{"compound": "K₅ScO₄", "space_group": "#59", "method": "DFT-r2SCAN", "square root of the per-axis mean-square displacement (MSD) of K at 0 K [Å]": 0.062, "square root of the per-axis mean-square displacement (MSD) of Sc at 0 K [Å]": 0.046, "square root of the per-axis mean-square displacement (MSD) of O at 0 K [Å]": 0.068}
{"compound": "Sr₂GeSe₂S₂", "space_group": "#11", "method": "r2SCAN+rVV10", "square root of the per-axis mean-square displacement (MSD) of Sr at 0 K [Å]": 0.048, "square root of the per-axis mean-square displacement (MSD) of Ge at 0 K [Å]": 0.041, "square root of the per-axis mean-square displacement (MSD) of Se at 0 K [Å]": 0.052, "square root of the per-axis mean-square displacement (MSD) of S at 0 K [Å]": 0.054}
{"compound": "double perovskite Ba2MnWO6", "space_group": "Fm-3m", "method": "r2SCAN+U", "square root of the per-axis mean-square displacement (MSD) of Ba at 0 K [Å]": 0.036, "square root of the per-axis mean-square displacement (MSD) of Mn at 0 K [Å]": 0.042, "square root of the per-axis mean-square displacement (MSD) of W at 0 K [Å]": 0.026, "square root of the per-axis mean-square displacement (MSD) of O at 0 K [Å]": 0.061}
{"compound": "CaVOSe₂", "space_group": "#12", "method": "DFT-r2SCAN", "square root of the per-axis mean-square displacement (MSD) of Ca at 0 K [Å]": 0.052, "square root of the per-axis mean-square displacement (MSD) of V at 0 K [Å]": 0.047, "square root of the per-axis mean-square displacement (MSD) of O at 0 K [Å]": 0.057, "square root of the per-axis mean-square displacement (MSD) of Se at 0 K [Å]": 0.042}
{"compound": "Mg2Ga2S5", "space_group": "P-3m1", "method": "r2SCAN+rVV10", "square root of the per-axis mean-square displacement (MSD) of Mg at 0 K [Å]": 0.059, "square root of the per-axis mean-square displacement (MSD) of Ga at 0 K [Å]": 0.043, "square root of the per-axis mean-square displacement (MSD) of S at 0 K [Å]": 0.051}
{"compound": "Rb₄SnO₄", "space_group": "#2", "method": "DFT-r2SCAN", "square root of the per-axis mean-square displacement (MSD) of Rb at 0 K [Å]": 0.053, "square root of the per-axis mean-square displacement (MSD) of Sn at 0 K [Å]": 0.038, "square root of the per-axis mean-square displacement (MSD) of O at 0 K [Å]": 0.071}
{"compound": "YPS", "space_group": "Pnma", "method": "DFT-r2SCAN", "square root of the per-axis mean-square displacement (MSD) of Y at 0 K [Å]": 0.038, "square root of the per-axis mean-square displacement (MSD) of P at 0 K [Å]": 0.050, "square root of the per-axis mean-square displacement (MSD) of S at 0 K [Å]": 0.048}
{"compound": "RbLi(NH₂)₂", "space_group": "#62", "method": "r2SCAN+rVV10", "square root of the per-axis mean-square displacement (MSD) of Rb at 0 K [Å]": 0.054, "square root of the per-axis mean-square displacement (MSD) of Li at 0 K [Å]": 0.085, "square root of the per-axis mean-square displacement (MSD) of N at 0 K [Å]": 0.076, "square root of the per-axis mean-square displacement (MSD) of H at 0 K [Å]": 0.163}
{"compound": "warwickite MgScO(BO₃)", "method": "DFT-r2SCAN", "square root of the per-axis mean-square displacement (MSD) of Mg at 0 K [Å]": 0.051, "square root of the per-axis mean-square displacement (MSD) of Sc at 0 K [Å]": 0.041, "square root of the per-axis mean-square displacement (MSD) of B at 0 K [Å]": 0.051, "square root of the per-axis mean-square displacement (MSD) of O at 0 K [Å]": 0.055}
{"compound": "Sr₆(BP₄O₁₆)(PO₄)", "space_group": "#120", "method": "DFT-r2SCAN", "square root of the per-axis mean-square displacement (MSD) of Sr at 0 K [Å]": 0.042, "square root of the per-axis mean-square displacement (MSD) of B at 0 K [Å]": 0.050, "square root of the per-axis mean-square displacement (MSD) of P at 0 K [Å]": 0.042, "square root of the per-axis mean-square displacement (MSD) of O at 0 K [Å]": 0.063}
{"compound": "CdBeO₂", "space_group": "#122", "method": "DFT-r2SCAN", "square root of the per-axis mean-square displacement (MSD) of Cd at 0 K [Å]": 0.039, "square root of the per-axis mean-square displacement (MSD) of Be at 0 K [Å]": 0.058, "square root of the per-axis mean-square displacement (MSD) of O at 0 K [Å]": 0.053}
{"compound": "Bi₂O₂(SO₄)", "space_group": "#15", "method": "DFT-r2SCAN", "square root of the per-axis mean-square displacement (MSD) of Bi at 0 K [Å]": 0.033, "square root of the per-axis mean-square displacement (MSD) of S at 0 K [Å]": 0.042, "square root of the per-axis mean-square displacement (MSD) of O at 0 K [Å]": 0.063}
{"compound": "defect chalcopyrite ZnGa₂Te₄", "method": "r2SCAN+rVV10", "square root of the per-axis mean-square displacement (MSD) of Zn at 0 K [Å]": 0.050, "square root of the per-axis mean-square displacement (MSD) of Ga at 0 K [Å]": 0.046, "square root of the per-axis mean-square displacement (MSD) of Te at 0 K [Å]": 0.040}
{"compound": "HfZr2Ni4Bi2Sb2", "space_group": "I-42m", "method": "DFT-r2SCAN", "square root of the per-axis mean-square displacement (MSD) of Hf at 0 K [Å]": 0.030, "square root of the per-axis mean-square displacement (MSD) of Zr at 0 K [Å]": 0.034, "square root of the per-axis mean-square displacement (MSD) of Ni at 0 K [Å]": 0.040, "square root of the per-axis mean-square displacement (MSD) of Bi at 0 K [Å]": 0.031, "square root of the per-axis mean-square displacement (MSD) of Sb at 0 K [Å]": 0.033}
{"compound": "BiScS₃", "space_group": "#161", "method": "DFT-r2SCAN", "square root of the per-axis mean-square displacement (MSD) of Bi at 0 K [Å]": 0.038, "square root of the per-axis mean-square displacement (MSD) of Sc at 0 K [Å]": 0.048, "square root of the per-axis mean-square displacement (MSD) of S at 0 K [Å]": 0.055}
{"compound": "In₇AlAs₈", "space_group": "#216", "method": "r2SCAN+rVV10", "square root of the per-axis mean-square displacement (MSD) of In at 0 K [Å]": 0.042, "square root of the per-axis mean-square displacement (MSD) of Al at 0 K [Å]": 0.054, "square root of the per-axis mean-square displacement (MSD) of As at 0 K [Å]": 0.043}
{"compound": "MgZnTe2", "space_group": "Pna21", "method": "r2SCAN+rVV10", "square root of the per-axis mean-square displacement (MSD) of Mg at 0 K [Å]": 0.063, "square root of the per-axis mean-square displacement (MSD) of Zn at 0 K [Å]": 0.051, "square root of the per-axis mean-square displacement (MSD) of Te at 0 K [Å]": 0.042}
{"compound": "Ag6CrSiO8", "space_group": "I41/amd", "method": "DFT-r2SCAN", "square root of the per-axis mean-square displacement (MSD) of Ag at 0 K [Å]": 0.045, "square root of the per-axis mean-square displacement (MSD) of Cr at 0 K [Å]": 0.041, "square root of the per-axis mean-square displacement (MSD) of Si at 0 K [Å]": 0.044, "square root of the per-axis mean-square displacement (MSD) of O at 0 K [Å]": 0.064}
{"compound": "Zn₂Fe₃VO₈", "space_group": "#12", "method": "r2SCAN+U", "square root of the per-axis mean-square displacement (MSD) of Zn at 0 K [Å]": 0.041, "square root of the per-axis mean-square displacement (MSD) of Fe at 0 K [Å]": 0.040, "square root of the per-axis mean-square displacement (MSD) of V at 0 K [Å]": 0.038, "square root of the per-axis mean-square displacement (MSD) of O at 0 K [Å]": 0.052}
{"compound": "ilmenite-type LiNbO₃", "space_group": "#148", "method": "DFT-r2SCAN", "square root of the per-axis mean-square displacement (MSD) of Li at 0 K [Å]": 0.101, "square root of the per-axis mean-square displacement (MSD) of Nb at 0 K [Å]": 0.035, "square root of the per-axis mean-square displacement (MSD) of O at 0 K [Å]": 0.057}
{"compound": "Bi₂Si₃O₉", "space_group": "#176", "method": "DFT-r2SCAN", "square root of the per-axis mean-square displacement (MSD) of Bi at 0 K [Å]": 0.032, "square root of the per-axis mean-square displacement (MSD) of Si at 0 K [Å]": 0.041, "square root of the per-axis mean-square displacement (MSD) of O at 0 K [Å]": 0.060}
{"compound": "FeAl(BO3)2", "space_group": "R-3", "method": "r2SCAN+U", "square root of the per-axis mean-square displacement (MSD) of Fe at 0 K [Å]": 0.038, "square root of the per-axis mean-square displacement (MSD) of Al at 0 K [Å]": 0.042, "square root of the per-axis mean-square displacement (MSD) of B at 0 K [Å]": 0.049, "square root of the per-axis mean-square displacement (MSD) of O at 0 K [Å]": 0.050}
{"compound": "NbSiO4", "space_group": "I41/amd", "method": "DFT-r2SCAN", "square root of the per-axis mean-square displacement (MSD) of Nb at 0 K [Å]": 0.029, "square root of the per-axis mean-square displacement (MSD) of Si at 0 K [Å]": 0.038, "square root of the per-axis mean-square displacement (MSD) of O at 0 K [Å]": 0.054}
{"compound": "Li₂TaO₃", "space_group": "#70", "method": "DFT-r2SCAN", "square root of the per-axis mean-square displacement (MSD) of Li at 0 K [Å]": 0.095, "square root of the per-axis mean-square displacement (MSD) of Ta at 0 K [Å]": 0.027, "square root of the per-axis mean-square displacement (MSD) of O at 0 K [Å]": 0.054}